First-principles data

With DFT (r2SCAN), we obtain for the Sr-Y-Ir compound SrY3Ir8 (No. 160) a calculated band gap including spin-orbit coupling of 0.00 eV.
With DFT (r2SCAN), we obtain for the Zr-V-Al compound Zr2V3Al (No. 166) an elastic constant C11 of 150 GPa, an elastic constant C12 of 76.6 GPa, an elastic constant C13 of 68.1 GPa, an elastic constant C33 of 215 GPa, an elastic constant C44 of 57.4 GPa and an elastic constant C14 of 7.9 GPa.
Calculations on Y2ScAlS6 (yttrium scandium aluminum sulfide) (No. 146) with DFT (r2SCAN) yield an Al quadrupolar coupling magnitude of 0.247 MHz and a highest Al NQR frequency of 0.074 MHz.
Calculations on the Ca-Nb-Rh compound CaNbRh (No. 129) with r2SCAN+rVV10 yield an ε_1 at 633 nm of 1.3 and an imaginary part of the dielectric function at 633 nm of 29.